Crystal, Symmetry, Functional, Calculated electronic band gap [eV]
monoclinic In₂GaAl₂As₅, "C2/m, monoclinic", v2-sregTM, 0.00